Crystal, Symmetry, Case, Theory, Remark, Magnetic moment [Bohr magnetons per atom], measured
MnZn2Bi2O8, P21/c, -, PBE+U, -, 0.2, -
InCrO3, R3c, +2% biaxial strain in the (10-10) plane, vdW-DF2, -, 0.6, -
CrGeTe3, -, "sheet, on the lattice of CrSiTe3", HSE03, -, 0.6, -
NiZrTa2O8, P2, -, r²SCAN, -, 0.2, -
hcp Ni, P63/mmc, -, WC, -, 0.6, Ni (Fm-3m): saturation moment per atom 0.6 μB (bulk)
Rb2MoHgF6, Fm-3m, -, PW91, -, 0.2, -
ordered FeSe0.5Te0.5, P-6m2, -, GGA-PBEsol, doubtful, 0.8, -
CsMn2P2, I4/mmm, spins ferromagnetic, LDA, -, 0.7, -